amorphous InGaZnO4 of low density (4.75 g/cm³), In atom (bonded to 5 O; 3.01 Å from the defect) at interstitial H (charge -1; as a hydroxyl; nearest metals Ga at 2.4 Å, In at 2.5 Å, Zn at 2.7 Å, In at 2.9 Å and In at 3.0 Å) by HSE06 on r²SCAN geometries (remark: such values missed their lab check, which had only other elements; a learned potential made the glass; metals trap two of the electrons, and in HSE06 such forms are almost never as stable as charge +1) → C_Q(¹¹⁵In) 316 MHz
a-In-Zn-O (cation ratio In:Zn = 1:3), In atom (bonded to 6 O; 3.68 Å from the defect) at an O vacancy holding one H (charge +1; as H on metal; the missing O was bonded to 2 In and 2 Zn; nearest metals Zn at 1.8 Å, In at 2.2 Å, In at 2.4 Å, Zn at 2.6 Å and Zn at 3.0 Å) by DFT-r2SCAN (remark: such values missed their lab check, which had only other elements; a learned potential made the glass) → C_Q(¹¹⁵In) 113 MHz, electric-field-gradient (EFG) asymmetry η 0.49
a-In–Ga–Zn–O with cation ratio In:Ga:Zn = 3:1:1, In atom (bonded to 5 O; 2.61 Å from the defect) at an O vacancy holding two H (charge +2; as one H on metal and a hydroxyl; the missing O was bonded to 3 In and 1 Ga; nearest metals Ga at 1.7 Å, In at 2.3 Å, In at 2.6 Å, In at 2.9 Å and In at 3.3 Å) by DFT-r2SCAN (remark: such values missed their lab check, which had only other elements; a learned potential made the glass) → C_Q(¹¹⁵In) -291 MHz, electric-field-gradient (EFG) asymmetry η 0.72
non-crystalline In2O3, In atom (bonded to 6 O; to 5 O without the defect; 3.83 Å from the defect) at an O vacancy (charge 0; the missing O was bonded to 3 In; nearest metals In at 1.5 Å, In at 2.0 Å, In at 2.3 Å, In at 3.4 Å and In at 3.6 Å) by LAK on r²SCAN geometries (remark: such values missed their lab check, which had only other elements; a learned potential made the glass; it may ionize in a larger cell) → C_Q(¹¹⁵In) -189 MHz
a-In-Ga-O (cation ratio In:Ga = 3:1), In atom (bonded to 6 O; 3.04 Å from the defect) at interstitial H (charge -1; as H on metal; nearest metals In at 1.8 Å, In at 2.2 Å, In at 2.5 Å, In at 3.0 Å and In at 3.1 Å) by DFT-r2SCAN (remark: such values missed their lab check, which had only other elements; a learned potential made the glass; usually not the lowest form at this charge) → C_Q(¹¹⁵In) 182 MHz, electric-field-gradient (EFG) asymmetry η 0.52
amorphous In-Ga-Zn oxide (In:Ga:Zn = 10:1:1), In atom (bonded to 4 O at 2.03 to 2.10 Å), defect-free, quenched sample 3 by LAK on r²SCAN geometries (remark: such values missed their lab check, which had only other elements; a learned potential made the glass) → C_Q(¹¹⁵In) -110 MHz
amorphous In-Ga-Zn oxide (In:Ga:Zn = 5:1:6), In atom (bonded to 5 O; 3.77 Å from the defect) at an O vacancy (charge +2; the missing O was bonded to 3 In; nearest metals In at 2.3 Å, In at 2.5 Å, In at 3.0 Å, In at 3.2 Å and In at 3.3 Å) by DFT-r2SCAN (remark: such values missed their lab check, which had only other elements; a learned potential made the glass; includes a lasting rearrangement of the glass) → C_Q(¹¹⁵In) 257 MHz, electric-field-gradient (EFG) asymmetry η 0.37
a-In–Ga–Zn–O with cation ratio In:Ga:Zn = 3:1:2, In atom (bonded to 4 O at 2.03 to 2.07 Å), pristine structure from quench run 3 by HSE06 on r²SCAN geometries (remark: such values missed their lab check, which had only other elements; a learned potential made the glass) → C_Q(¹¹⁵In) -132 MHz
a-In-Ga-O (cation ratio In:Ga = 1:2), In atom (bonded to 5 O; 3.72 Å from the defect) at interstitial H (charge +1; as a hydroxyl; nearest metals Ga at 2.3 Å, In at 2.5 Å, Ga at 2.7 Å, Ga at 2.8 Å and In at 3.1 Å) by LAK on r²SCAN geometries (remark: such values missed their lab check, which had only other elements; a learned potential made the glass) → C_Q(¹¹⁵In) 347 MHz
a-In–Ga–Zn–O with cation ratio In:Ga:Zn = 5:1:3, In atom (bonded to 6 O; 3.65 Å from the defect) at interstitial H (charge +1; as a hydroxyl; nearest metals Zn at 2.4 Å, In at 2.7 Å, Ga at 2.8 Å, In at 2.8 Å and Zn at 3.0 Å) by HSE06 on r²SCAN geometries (remark: such values missed their lab check, which had only other elements; a learned potential made the glass) → C_Q(¹¹⁵In) -174 MHz
amorphous In-Ga oxide (In:Ga = 1:1), In atom (bonded to 5 O; to 6 O without the defect; 2.54 Å from the defect) at an O vacancy holding one H (charge +1; as H on metal; the missing O was bonded to 3 In and 1 Ga; nearest metals Ga at 1.9 Å, In at 2.2 Å, In at 2.5 Å, In at 2.8 Å and In at 3.2 Å) by LAK on r²SCAN geometries (remark: such values missed their lab check, which had only other elements; a learned potential made the glass) → C_Q(¹¹⁵In) -138 MHz
amorphous In-Ga-Zn oxide (In:Ga:Zn = 4:1:1), In atom (bonded to 6 O; to 5 O without the defect; 2.99 Å from the defect) at interstitial H (charge -1; as H on metal; nearest metals In at 1.8 Å, In at 2.0 Å, In at 2.9 Å, In at 3.0 Å and Ga at 3.0 Å) by LAK on r²SCAN geometries (remark: such values missed their lab check, which had only other elements; a learned potential made the glass; usually not the lowest form at this charge) → C_Q(¹¹⁵In) 245 MHz
amorphous In-Ga-Zn oxide (In:Ga:Zn = 4:2:3), In atom (neighbours O at 2.05, 2.07, 2.13 and 2.14 Å; H at 2.00 Å; nearest metal In at 3.30 Å; 2.0 Å from the defect) at interstitial H (charge -1; as H on metal; nearest metals In at 2.0 Å, In at 2.0 Å, In at 2.3 Å, Zn at 3.0 Å and Zn at 3.0 Å) by LAK on r²SCAN geometries (remark: such values missed their lab check, which had only other elements; a learned potential made the glass; usually not the lowest form at this charge; includes a lasting rearrangement of the glass) → C_Q(¹¹⁵In) -217 MHz, electric-field-gradient (EFG) asymmetry η 0.37
a-In-Zn-O (cation ratio In:Zn = 2:1), In atom (bonded to 4 O; 3.65 Å from the defect) at interstitial H (charge -1; as H on metal; nearest metals In at 1.8 Å, In at 1.9 Å, Zn at 2.9 Å, In at 3.0 Å and Zn at 3.4 Å) by LAK on r²SCAN geometries (remark: such values missed their lab check, which had only other elements; a learned potential made the glass; usually not the lowest form at this charge) → C_Q(¹¹⁵In) -202 MHz
a-In-Zn-O (cation ratio In:Zn = 5:1), In atom (bonded to 5 O; 2.26 Å from the defect) at an O vacancy holding one H (charge +1; as H on metal; the missing O was bonded to 4 In; nearest metals In at 2.2 Å, In at 2.3 Å, In at 2.5 Å, In at 2.7 Å and Zn at 2.9 Å) by LAK on r²SCAN geometries (remark: such values missed their lab check, which had only other elements; a learned potential made the glass) → C_Q(¹¹⁵In) -195 MHz